- Co$_{4}$InO$_{8}$ (F-43m, #216): PET-OMat-S (machine-learned potential) (remark: without LO-TO splitting) highest zone-center phonon frequency 716 cm⁻¹
- SrAu$_{2}$Sn$_{2}$ (P2$_{1}$/m, #11): PBEsol (remark: without LO-TO splitting) highest zone-center phonon frequency 172 cm⁻¹
- MgScZr (I4mm): PET-OMat-S (machine-learned potential) (remark: without LO-TO splitting) highest zone-center phonon frequency 229 cm⁻¹
- Pb3SSe2 (P21/m): PET-OMAD-S (machine-learned potential) (remark: without LO-TO splitting) highest zone-center phonon frequency 176 cm⁻¹
- Ta5Mo4 (I4/mmm): EAM (force field) (remark: without LO-TO splitting) highest zone-center phonon frequency 220 cm⁻¹
- LaZnSi (I4$_{1}$md, #109): PBEsol (remark: without LO-TO splitting) highest zone-center phonon frequency 319 cm⁻¹
- CoNiInSb (P2$_{1}$, #4): MACE-MPA-0 (machine-learned potential) (remark: without LO-TO splitting) highest zone-center phonon frequency 195 cm⁻¹
- Ru$_{7}$Co (P-6m2, #187): PBEsol (remark: without LO-TO splitting) highest zone-center phonon frequency 280 cm⁻¹
- RbNa2H3 (Immm): MACE-MPA-0 (machine-learned potential) (remark: without LO-TO splitting) highest zone-center phonon frequency 912 cm⁻¹
- MnFe$_{2}$Co (Pmm2, #25): MEAM (force field) (remark: without LO-TO splitting) highest zone-center phonon frequency 304 cm⁻¹
- PdAu$_{3}$In$_{3}$Sn$_{3}$ (P3m1, #156): PBEsol (remark: without LO-TO splitting) highest zone-center phonon frequency 177 cm⁻¹
- InAl$_{2}$C (P6$_{3}$/mmc, #194): PBEsol (remark: without LO-TO splitting) highest zone-center phonon frequency 567 cm⁻¹
- Ag$_{5}$Cu (Amm2, #38): PBEsol (remark: without LO-TO splitting) highest zone-center phonon frequency 189 cm⁻¹
- Mg$_{5}$Pd (P4/mmm, #123): PBEsol (remark: without LO-TO splitting) highest zone-center phonon frequency 280 cm⁻¹
- Sc$_{2}$FeAg (P4/mmm, #123): PET-OMat-S (machine-learned potential) (remark: without LO-TO splitting) highest zone-center phonon frequency 278 cm⁻¹
- Sr$_{2}$IrGa$_{2}$ (C2/m, #12): r2SCAN (remark: without LO-TO splitting) highest zone-center phonon frequency 200 cm⁻¹
- Mg$_{3}$Pt$_{2}$PdGa$_{3}$ (P-62m, #189): PBEsol (remark: without LO-TO splitting) highest zone-center phonon frequency 251 cm⁻¹
- La$_{3}$SnSb$_{2}$ (Immm, #71): PET-MAD-S 1.6 (machine-learned potential) (remark: without LO-TO splitting) highest zone-center phonon frequency 122 cm⁻¹
- La$_{4}$Zn$_{2}$O (I4/mmm, #139): MACE-MPA-0 (machine-learned potential) (remark: without LO-TO splitting) highest zone-center phonon frequency 268 cm⁻¹
- Ca4BiTe2I (I4/mmm): PET-MAD-S 1.6 (machine-learned potential) (remark: without LO-TO splitting) highest zone-center phonon frequency 176 cm⁻¹
- LaPdGeP (P4/nmm, #129): PET-OMat-S (machine-learned potential) (remark: without LO-TO splitting) highest zone-center phonon frequency 365 cm⁻¹
- Ca$_{2}$ZnNAs (P2$_{1}$/m, #11): PET-OMAD-S+D3(BJ) (machine-learned potential) (remark: without LO-TO splitting) highest zone-center phonon frequency 642 cm⁻¹
- Ti3IrCo2 (P4/mmm): MACE-MPA-0 (machine-learned potential) (remark: doubtful: it relaxed to a cell whose proportions differ from the given one's by over 8%; without LO-TO splitting) highest zone-center phonon frequency 275 cm⁻¹
- Cu$_{2}$HgGeS$_{2}$Te$_{2}$ (Fmm2, #42): PBEsol (remark: without LO-TO splitting) highest zone-center phonon frequency 306 cm⁻¹